First-principles data

According to optB88-vdW//rev-vdW-DF2, the reaction MoCl* → Mo* + Cl* on Mo(321) precovered with 7.2 Cl per nm² (1.11 nm² cell) (remark: the same calculation in rev-vdW-DF2 missed its lab check on clean surfaces' barriers; the layer rearranges into a higher form than its reference, and a lower one may exist; an adsorbed state may be short-lived; the barrier may be far too high, as the path may not begin at the reactant's lowest pose; the saddle has no imaginary mode on a rigid slab) has a reaction barrier measured from the adsorbed reactant of 0.96 eV. At the r2SCAN level, C15 Al2Sc (r2SCAN structure) shows a ρ₀λ product (constant mean free path approximation) of 13.8 ×10⁻¹⁶ Ω m².